First-principles data

Q: What does HSE06 give for Ga2AlBAs4 (R3m)?
A: The mean electron mass is 0.14 m_e.

Q: What does GLLB-SC give for Zn3Se2Te (Imm2)?
A: The mean electron mass is 0.10 m_e.

Task: estimate the PBEsol result for TiVGeSi3 (C2).
Answer: lowest optical phonon at the zone centre (negative if imaginary) 152.5 cm⁻¹, electron-phonon coupling constant λ 0.198 and electrons' mean free path at 300 K 14.42 nm

Q: What does PBEsol give for KO2F2 (C2/m)?
A: The volume is 17.2 Å³/atom.

Task: estimate the r²SCAN result for ScGaAlN3 (Imm2) (at 5 GPa).
Answer: calculated smallest direct gap 2.522 eV

Q: What does r²SCAN+SOC give for Ga4PN2Sb (P-4m2)?
A: The volume is 17.1 Å³/atom.

Q: What does HSE06 give for RbCsCd2As2 (P-3m1) (remark: without LO-TO splitting)?
A: The top optical phonon is 190 cm-1.

Q: What does HSE06 give for ZnZrRuRh (F-43m)?
A: The bulk modulus is 190 GPa.